Computed values

When neutral interstitial Ge (Ge_i) in La8GeSe4S3 (R-3m) (32-atom cell, chemical potentials of the pure elements) is calculated with r2SCAN+D3(BJ), the E_form is 2.44 eV. We ran MACE-MPA-0 (machine-learned potential) on neutral Co on the Ni site (CoNi) in FeCoNi4S8 (I-4m2) (28-atom cell, chemical potentials of the pure elements) and found that its E_form is -0.20 eV.